DFT results

compound & space group & system & method & remark & result \\
\hline
AgAlSeTe & I2$_1$2$_1$2$_1$ & - & r²SCAN+SOC & doubtful: it includes the strain energy of another functional's geometry & heat of formation -0.57 eV/atom \\
Ta$_3$Co$_2$Rh$_3$ & Cmmm & - & r²SCAN & - & electronic DOS in a window of about ±0.4 eV centered on the Fermi energy 0.788 states/eV per atom; highest zone-center phonon frequency of the computed cell 220.7 cm^-1; Ta$_3$Rh$_5$–Ta$_3$Co$_5$ mixing energy (Cmmm endmembers as reference) 45.97 meV per atom \\
HfSn$_3$S$_3$Se$_5$ & P3m1 & - & SevenNet-0+D3(BJ) (machine-learned potential) & - & average volume per atom 23.8 Å³ per atom \\
ordered Cd$_{0.25}$Zn$_{0.75}$O & Pmm2 & - & r²SCAN & - & lowest optical phonon frequency at Γ (imaginary shown as negative) 66.93 cm^-1; average lattice thermal conductivity at 300 K 15.25 W/m-K; direction-averaged lattice contribution to the thermal conductivity at 300 K with every element isotopically pure 16.19 W/m-K \\
ordered PtCo$_2$Al$_{0.5}$Ga$_{2.5}$ & I4/mmm & - & SevenNet-l3i5 (machine-learned potential) & - & heat of formation -0.43 eV/atom \\
Hf$_2$TiSb & P4/mmm & - & rVV10 & - & calculated E$_{gap}$ 0.00 eV \\
CdZn$_2$Te$_3$ & Cc & under biaxial strain of -0.75% in the (001) plane & LDA & - & average volume per atom 29.2 Å³ per atom \\
Cd$_2$PCl$_2$ & C2/m & - & HSE06 & - & calculated E$_g$ (direct) 3.229 eV \\
CaPd$_2$As$_2$P$_2$ & Immm & - & HISS & - & electronic DOS in a window of about ±0.4 eV centered on the Fermi energy 0.103 states/eV per atom; highest zone-center phonon frequency of the computed cell 462.7 cm^-1 \\
Cu$_3$In$_4$ & Cmmm & - & PET-OMAD-S (machine-learned potential) & - & heat of formation 0.07 eV/atom \\
Mg4HgSe2Te3 & Imm2 & - & MACE-MPA-0 (machine-learned potential) & - & K$_0$ 39 GPa \\
K$_2$CN$_2$ & C2/m & - & RS-DDH & - & calculated E$_{gap}$ 6.03 eV \\
Pt$_5$Zn$_3$ & R$\bar{3}$m & - & GGA-PBEsol & - & lowest optical phonon frequency at Γ (imaginary shown as negative) 41.84 cm^-1; phonon contribution to the basal-plane electrical resistivity at 300 K 7.900 micro-ohm cm; 300 K lattice-scattering resistivity along c 28.57 micro-ohm cm; electron-phonon coupling strength λ 0.258; average distance an electron travels between collisions at 300 K 12.04 nm \\
In5P2As2Sb & Cm & +1.6% uniaxial strain along [100], other dimensions held & HSE06 & - & calculated E$_g$ (direct) 0.306 eV \\
SrZn2AlGe & I4mm & - & HSE06 & - & average volume per atom 20.8 Å³ per atom \\
L12 TiPd$_3$ & - & +3% uniaxial deformation along [111], cell otherwise fixed & LAK & doubtful: the average over energy may be far from the value at the Fermi level itself, and can even change the other way & electronic DOS in a window of about ±0.2 eV centered on the Fermi energy 0.681 states/eV per atom; average Fermi velocity 1.998 10⁵ m/s \\